DFT results

We ran GGA-PBEsol on TaMn2In in P4/mmm (no spin) and found that its atomic volume is 15 Å³/atom.
We ran PET-OMAD-S (machine-learned potential) on VZrInAl in P4mm, no. 99 and found that its atomic volume is 18 Å³/atom.